Calculated properties

NbTa3B in No. 63, (111) surface; r²SCAN+rVV10; surface energy 3.1 J/m2
OsTaTi4 in No. 12, (001) surface; r²SCAN; surface energy 2.4 J/m2
Y4C5 in No. 55, (110) surface; r²SCAN; surface energy 1.1 J/m2
Bi2In3K3 in No. 63, (101) surface; r²SCAN (remark: perhaps lowered by a distortion); surface energy 0.2 J/m2
SnTe2 in No. 164, (10-12) surface; r²SCAN+rVV10; surface energy 0.3 J/m2
Zr3Mg in No. 223, (111) surface; r²SCAN; surface energy 1.6 J/m2
Bi4P6Se18 in No. 14, (102) surface; r²SCAN+rVV10; surface energy 0.3 J/m2
Al3InAs4 in No. 215, (100) surface; r²SCAN; surface energy 1.0 J/m2
Co2La2Ge2N in No. 12, (111) surface; r²SCAN; surface energy 1.0 J/m2
In3Te in No. 166, (10-14) surface; r²SCAN+rVV10; surface energy 0.4 J/m2
InVNbC in No. 186, (0001) surface; GGA-PBEsol; surface energy 1.9 J/m2
antifluorite Rb2S in Fm-3m, (110) surface; r²SCAN; surface energy 0.2 J/m2
HgAg2SiTe2Se2 in No. 5, (20-1) surface; r²SCAN; surface energy 0.3 J/m2
mullite-type Al2Ga2Bi2O9, (010) surface; r²SCAN; surface energy 0.9 J/m2
BiPS4 in No. 73, (010) surface; r²SCAN+rVV10; surface energy 0.3 J/m2
Hg2CuTe3 in No. 44, (010) surface; r²SCAN+rVV10; surface energy 0.3 J/m2
CdCuCsS2 in No. 119, (112) surface; r²SCAN (remark: perhaps lowered by a distortion); surface energy 0.3 J/m2
Sn2CaSb2 in No. 63, (021) surface; r²SCAN+rVV10; surface energy 0.5 J/m2
PbGa2MgAs4 in No. 121, (110) surface; r²SCAN+rVV10; surface energy 0.7 J/m2
chalcopyrite ZnSnAs2 in I-42d, (213) surface; r²SCAN (remark: may be polar); surface energy 0.8 J/m2
double perovskite WNiSr2O6 in No. 87, (101) surface; r²SCAN; surface energy 1.2 J/m2
Pb2Mg3Li in No. 224, (110) surface; r²SCAN; surface energy 0.6 J/m2
PdPtSi2 in P21/m, (210) surface; r²SCAN; surface energy 1.4 J/m2
W3B2 in No. 127, (211) surface; r²SCAN; surface energy 2.9 J/m2
Fe4LuB in No. 191, (10-10) surface; r²SCAN; surface energy 2.3 J/m2
CsAsTe2 in P21/c, (010) surface; r²SCAN+rVV10; surface energy 0.2 J/m2
Cu4BaAs2 in No. 166, (10-14) surface; r²SCAN+rVV10; surface energy 0.9 J/m2
NbReSi in Ima2, (121) surface; r²SCAN; surface energy 2.6 J/m2
TiYSbO6 in No. 149, (11-22) surface; r²SCAN; surface energy 1.2 J/m2
In2PdSr in No. 63, (010) surface; r²SCAN; surface energy 0.7 J/m2
RuSm6O12 in No. 148, (21-31) surface; r²SCAN; surface energy 0.8 J/m2
ThSe in No. 129, (001) surface; r²SCAN; surface energy 0.6 J/m2